Simulation summary

crystal & system & functional & remark & result \\
\hline
amorphous HfSiO4 & one H2O molecule & transition-state theory on rev-vdW-DF2 on r2SCAN+rVV10 geometries & not checked against measurements; a learned potential made the glass; for the intact gas, which may also react with the glass; uncertain by an order of magnitude or more; a real film may be far more permeable; in some cells a lower path may be missing, or the barrier is only a lower bound for its path, or the gas only turns or shifts at the saddle, or one of the path's saddles is unconfirmed, so the barrier may be too low & log10 of the permeability in mol/(m s Pa) (dilute gas, 200 °C, median over 5 cells) -22.9; log10 of the permeability in mol/(m s Pa) (dilute gas, 400 °C, median over 5 cells) -20.8; log10 of the permeability in mol/(m s Pa) (dilute gas, 900 °C, median over 5 cells) -18.6 \\
H-containing amorphous SiBCN (8 at.% H, simulated as Si28B24N54C8H10) & one Ar atom, at one cell's bottleneck, in a ring of 8 Si, 3 B and 11 N atoms, centred 1.98 Å from the nearest atom of the undisturbed glass, closest contact Ar to H 2.27 Å & transition-state theory on r2SCAN+rVV10 & not checked against measurements; the glass is a bond-switching model; uncertain by an order of magnitude or more; a real film may be far more permeable & log10 of the permeability in mol/(m s Pa) (that cell's, dilute gas, 200 °C) -30.6; log10 of the permeability in mol/(m s Pa) (that cell's, dilute gas, 400 °C) -25.7 \\